We ran PET-OMat-S (machine-learned potential) on CsAgRuBr6 [P312, No. 149] and found that its volume is 39.1 Å³/atom.